DFT results

BLYP gives HfZrN2 (hafnium zirconium nitride) (P4/mmm) (uniaxial strain ∥ [110]: -1%) an average DOS within approximately ±0.2 eV of the Fermi level of 0.332 states/eV per atom, a Fermi-surface average of vF of 9.557 10⁵ m/s, an energy relative to the unstrained structure of 1.814 meV per atom and a longitudinal stress in uniaxial tension (+) or compression (−) of -4.694 GPa. LDA gives K2PbBrF6 (Fm-3m) an average DOS within approximately ±0.2 eV of the Fermi level of 0.707 states/eV per atom.